Wulff shape of monoclinic (P21/c) Hf0.5Zr0.5O2, bare, built from the faces (-101), (-111), (001), (010), (011), (100), (101), (110), (111)
functional: r2SCAN+rVV10
remark: not checked against measurements
area share of the (-111) faces: 45 %
area share of the (111) faces: 33 %
area share of the (001) faces: 7 %
area share of the (100) faces: 3 %
area share of the (010) faces: 8 %
area share of the (-101) faces: 1 %